{"compound": "EtOH adsorbed on α-cristobalite SiO2(101) with 4.9 F per nm²", "system": "coverage 0.61 per nm², intact", "method": "RPA@PBEsol//r2SCAN+rVV10", "remark": "not checked against measurements", "adsorption energy (negative if bound) [eV]": -0.35}